{"compound": "Sr3MgZr4(AsO4)8", "space_group": "Cm", "method": "r2SCANh", "theoretical energy band gap [eV]": 4.80}
{"compound": "GaCu₂S₃", "space_group": "Cc, No. 9", "system": "neutral Cu vacancy defect, Cu-rich chemical potentials", "method": "r2SCAN+rVV10", "E_f [eV]": 1.62}
{"compound": "ordered Bi₂Te₁.₅S₁.₅", "space_group": "Cm, No. 8", "method": "optB86b-vdW", "enthalpy of formation [eV/atom]": -0.32}
{"compound": "Zn₃Cd₁₂GeS₁₆", "space_group": "I4̄3m, No. 217", "method": "r2SCANh", "magnetic moment [μB/atom]": 0.00}
{"compound": "Zn₁₂CuSc₂₄N₁₂", "space_group": "Amm2, No. 38", "system": "spin-paired calculation", "method": "r2SCAN meta-GGA", "ρ_calc [g/cm^3]": 4.75, "cohesive energy per atom [eV/atom]": 4.78, "density of states at the Fermi level [per eV per atom]": 0.467}
{"compound": "BiAg₃Se₄", "space_group": "P2₁/c, No. 14", "method": "r2SCANh", "volume per atom [Å^3/atom]": 24.8}
{"compound": "(100)-oriented Bi₈Pd₈HfY₇ surface", "space_group": "F4̄3m, No. 216", "method": "r2SCAN meta-GGA", "E_surf [J/m2]": 1.02}
{"compound": "LiTaO2", "space_group": "P63/mmc", "method": "r2SCAN+U", "ρ_calc [g/cm^3]": 9.63, "decomposition energy (negative if stable) [meV per atom]": -28}
{"compound": "PbGe₃S₄", "space_group": "Pm, No. 6", "method": "HSE06 hybrid DFT", "theoretical energy band gap [eV]": 1.38}
{"compound": "4H-SiC", "method": "GW (G₀W₀@r2SCAN)", "theoretical energy band gap [eV]": 3.47, "experiment": "band gap = 3.2 eV (4H, 300 K)"}
{"compound": "OsSr₂H₆", "space_group": "Fm3̄m, No. 225", "method": "an estimate of Ce³⁺'s light (r2SCAN+U ΔSCF and a learned potential's force constants)", "Ce(III) luminescence Stokes shift (est.) [eV]": 0.10, "estimated FWHM of each of the two Ce³⁺ emission bands at 300 K [meV]": 127}
{"compound": "(211)-oriented In₃BiTe₂ surface", "space_group": "I4/mmm, No. 139", "method": "RPBE", "E_surf [J/m2]": 0.16}